formula, symmetry, system, functional, remark, result
CaPd₂PAs, #107, -, HSE06 hybrid DFT, doubtful: it includes the strain energy of another functional's geometry, E_form -0.92 eV per atom
Be₂Zn₂STe₃, #115, "gold substitutional on beryllium, substituted fraction x = 1/8", r2SCAN meta-GGA, -, cell parameter a 4.036 Å; c 11.61 Å; average bond length at the dopant site (4 nearest neighbors) 2.622 Å; lattice volume change on a per-atom basis 1.670 %
MnFeSi, #189, -, DFT (PBEsol), without LO-TO splitting, highest optical phonon frequency at Γ 463 cm-1
Fe₄IrAl₅(110), #123, d_slab = 4.1 Å, MACE-MPA-0 (machine-learned potential), -, γ_surf 1.67 J m⁻²
Ni₃Cu(010), #12, d_slab = 4.9 Å, HISS, "doubtful: the run may have ended in a false, metastable or unconverged electronic or spin state", net spin moment 0.69 μB per atom
Sc5ZrRh6, Cmmm, -, v2-sregTM, -, electronic DOS in a window of about ±0.4 eV centered on the Fermi energy 0.517 states/eV per atom
Cs₂GeCl₅Br, #107, -, DFT (PBEsol), -, electron band mass 0.56 m0
Mn2HfWO8, Cmmm, "(010) surface, 7.0 Å film", PET-OMat-S (machine-learned potential), not the ground state, γ_surf 0.22 J m⁻²
Ca3N2, C2/m, "(100) surface, 12.1 Å film", r2SCAN meta-GGA, -, IP 2.60 eV
Y₂CI₂, #166, "2D slab, thickness 1 layer", rVV10, -, electron band mass 0.33 m0
InCoSb, #216, "iridium substitutional on cobalt, substituted fraction x = 1/8", r2SCAN meta-GGA, -, electronic DOS in a window of about ±0.4 eV centered on the Fermi energy 0.653 states/eV per atom
In4GaAl3N8, Pm, "neutral Ga-on-In antisite (site 4 of 4), 32-atom cell, from the pure elements", HSE06 hybrid DFT, doubtful: it includes the strain energy of another functional's geometry, E_f -1.42 eV
Ta₃TiC₄(100), #139, d_slab = 4.4 Å, r2SCAN meta-GGA, -, γ_surf 1.90 J m⁻²
AcOH, #166, "nitrogen substitutional on oxygen, substituted fraction x = 1/8", HSE06 hybrid DFT, "doubtful: differences from other cells or methods may come from unequal k-meshes, smearings or other settings", maximum local spin moment 0.532 μ_B
HfZr₂MoC₄, #160, "tantalum substitutional on molybdenum, substituted fraction x = 1/4", DFT (PBEsol), -, substitution energy E_sub -1.53 eV
RbO2F2, C2/m, "(010) surface, 4.4 Å film", HSE06 hybrid DFT, doubtful: it includes the strain energy of another functional's geometry, γ_surf 0.13 J m⁻²
PdAuSnSb, -, "(11-20) film, about 8 Å thick, with Si for the outermost Sn", DFT (PBEsol), -, mean NN distance 2.493 Å; geometric thickness (center to center of the outermost atoms) 6.827 Å; distance from a substituted site to the nearest host atom in the film 2.316 Å
A15 triniobium germanide, -, -, HSE06 hybrid DFT, -, electronic DOS in a window of about ±0.4 eV centered on the Fermi energy 0.826 states/eV per atom
Sc₃ZnAl₃Ge₂(101̄0), #189, d_slab = 5.9 Å, MACE-MPA-0 (machine-learned potential), -, γ_surf 1.18 J m⁻²
Rb₂MnI₆, #225, -, PET-OMat-S (machine-learned potential), -, atomic volume 42.1 Å³/atom
YZrB₄(112̄0), #191, d_slab = 8.0 Å, DFT (PBEsol), -, electronic DOS in a window of about ±0.2 eV centered on the Fermi energy 0.415 states/eV per atom
Sc₅Au₄In, #123, "neutral scandium-on-indium antisite, 40 atoms/cell", r2SCAN meta-GGA, -, electronic DOS in a window of about ±0.4 eV centered on the Fermi energy 0.812 states/eV per atom
Zr₃TaSi₂(110), #42, d_slab = 4.5 Å, HSE06 hybrid DFT, -, theoretical energy band gap 0.00 eV
ZnGeH₆, #148, "lithium substitutional on zinc, substituted fraction x = 1/4", DFT (PBEsol), -, electronic DOS in a window of about ±0.4 eV centered on the Fermi energy 0.115 states/eV per atom
Ir₅Rh₃, #65, "platinum substitutional on rhodium (next to 10 Ir and 2 Rh), substituted fraction x = 1/12", HSE06 hybrid DFT, doubtful: it includes the strain energy of another functional's geometry, substitution energy E_sub 0.34 eV
Sr₃Al₃Ge₂SbO₁₄, #150, "silver substitutional on strontium, substituted fraction x = 1/6", PET-OMat-S (machine-learned potential), -, substitution energy E_sub 7.36 eV
NpCl3, P63/m, "(0001) surface, 6.3 Å film", HSE06 hybrid DFT, -, EA 2.63 eV
MnRuNiAl(110), #216, d_slab = 4.1 Å, r2SCAN meta-GGA, -, γ_surf 2.21 J m⁻²
In₅AlP₄As₂, #115, "gallium substitutional on indium (next to 4 As), substituted fraction x = 1/20", HSE06 hybrid DFT, doubtful: it includes the strain energy of another functional's geometry, substitution energy E_sub -0.22 eV
CdHg₃Se₃Te, #160, "zinc substitutional on mercury, substituted fraction x = 1/12", optB88-vdW, -, theoretical highest occupied to lowest unoccupied eigenvalue gap 0.000 eV
NbPd₅Zn, #123, "neutral vacant palladium site (11-fold site), 28 atoms per supercell, pure elements as reference", DFT (PBEsol), -, E_f 1.97 eV
Ni5B3, Fmmm, "Co substituting for Ni (15-fold site), 1 in 20", DFT (PBEsol), -, electronic DOS in a window of about ±0.4 eV centered on the Fermi energy 0.513 states/eV per atom